## monoclinic HfO2 (P21/c), Sn on Hf's site, charge -1, spin 1/2, about C1 symmetry, nucleus: O with 2 Hf at 2.01 to 2.10 Å and 1 Sn at 2.06 Å, 2.06 Å from the atom with the most spin
HSE results
remark: this charge is never the stable one
a_iso(¹⁷O): -63.4 MHz
anisotropic ¹⁷O hyperfine coupling constant b (A∥ = a + 2b): -9.48 MHz
¹⁷O nuclear quadrupole coupling e²Qq/h: -2.06 MHz
nuclear quadrupole coupling asymmetry η: 0.55
atomic spin population (Voronoi partitioning): 0.061 electrons
PAW-sphere s spin population of the atom: 0.007 electrons

## α-quartz silica, silicon-site yttrium (Y_{Si}), charge +1, spin 1, about C1 symmetry, nucleus: O with 2 Si at 1.61 Å, 2.6 Å from the atom with the most spin
DD-PBE0 on HSE06 geometries results
remark: a lower, rearranged state exists
a_iso(¹⁷O): -6.60 MHz
anisotropic ¹⁷O hyperfine coupling constant b (A∥ = a + 2b): -1.61 MHz
¹⁷O nuclear quadrupole coupling e²Qq/h: -5.50 MHz
atomic spin population (Voronoi partitioning): 0.016 electrons

## α-Al2O3 (R-3c), vacancy of Al, charge -1, spin 1, about C1 symmetry, nucleus: O with 3 Al at 1.77 to 1.84 Å, 3.12 Å from the atom with the most spin
r2SCAN on HSE06 geometries results
remark: in a test radical the isotropic part was over 25% off the all-electron value
a_iso(¹⁷O): -9.86 MHz
anisotropic ¹⁷O hyperfine coupling constant b (A∥ = a + 2b): -8.61 MHz

## IGZO (P2/m), aluminum-nitrogen pair (Al_{Zn}–N_{O}), Ga and Zn ordered in rows, charge +1, spin 1/2, on the O site with 2 Ga and 2 Zn at a mean 2.03 Å, about Cs symmetry, nucleus: O with 1 Al at 1.84 Å and 3 In at 2.22 to 2.23 Å, 2.7 Å from the atom with the most spin
HSE results
a_iso(¹⁷O): -10.2 MHz
anisotropic ¹⁷O hyperfine coupling constant b (A∥ = a + 2b): -6.20 MHz
¹⁷O nuclear quadrupole coupling e²Qq/h: 0.23 MHz
nuclear quadrupole coupling asymmetry η: 0.46
atomic spin population (Voronoi partitioning): 0.034 electrons
PAW-sphere s spin population of the atom: 0.001 electrons

## sinoite (disilicon dinitride oxide), silicon-site zinc (Zn_{Si}), charge -1, spin 1/2, about C1 symmetry, nucleus: O with 2 Si at 1.62 to 1.63 Å, 2.71 Å from the atom with the most spin
r2SCAN on HSE06 geometries results
remark: in a test radical the isotropic part was over 25% off the all-electron value
a_iso(¹⁷O): -4.97 MHz
anisotropic ¹⁷O hyperfine coupling constant b (A∥ = a + 2b): -4.58 MHz